optB88-vdW//r²SCAN+rVV10 predicts that SiH3Cl adsorbed on dried amorphous SiO2 with 1.4 × 10¹⁴ free OH/cm² and strained, exposed surface Si (1.45 nm² supercell) (remark: not checked against measurements; one patch of a glass that a learned potential made; the slab has a lower form) has an adsorption energy of the intact molecule, negative when bound of -0.56 eV.